Calculated properties

When EuGe<sub>16</sub>Te<sub>31</sub> (P1, #1) is calculated with DFT-HSE06, the calculated band gap is 0.7 eV.

When GaAlSe<sub>3</sub> (R3m, #160) is calculated with DFT-HSE06, the calculated band gap is 2.2 eV.

When Hf6Al3Ge4Si3Te2 (I-4m2) is calculated with r2SCAN+rVV10, the calculated band gap is 0.0 eV.

We ran r2SCAN+rVV10 on Nb<sub>4</sub>InBi (P4mm, #99) and found that its calculated band gap is 0.0 eV.

When Ag<sub>2</sub>CdSnSe<sub>2</sub>S<sub>2</sub> (Pm, #6) is calculated with DFT-HSE06, the calculated band gap is 0.3 eV.

When Hg<sub>3</sub>(BF<sub>4</sub>)<sub>2</sub>S<sub>2</sub> (R-3m, #166) is calculated with HSE06+D3, the calculated band gap is 4.8 eV.

We ran r2SCAN+rVV10 on niobium trichloride (Amm2, #38) and found that its calculated band gap is 0.3 eV.

We ran DFT-HSE06 on Hg<sub>5</sub>Cd<sub>5</sub>Te<sub>2</sub>S<sub>8</sub> (C2, #5) and found that its calculated band gap is 0.7 eV.

We ran DFT-HSE06 on KMnW2O8 (P-1) and found that its calculated band gap is 2.9 eV.

When Zr<sub>5</sub>BSb<sub>3</sub> (P6<sub>3</sub>/mcm, #193) is calculated with DFT-r2SCAN, the calculated band gap is 0.0 eV.

We ran DFT-HSE06 on Cu2RhSiTe4 (I-42m) and found that its calculated band gap is 0.3 eV.

We ran r2SCAN+rVV10 on AlNbI<sub>8</sub> (Cmcm, #63) and found that its calculated band gap is 1.0 eV.